Calculated properties

[CeF3(H2O)5]+ in aqueous media, DD-8 geometry, singlet by B3LYP-D4/C-PCM with 12 explicit outer waters → average bond distance r(Ce–F) 2.136 Å, average cerium–water bond length 2.542 Å, number of H-bonds donated by the solute to the outer waters 10, total number of HBs accepted from the outer solvating waters 4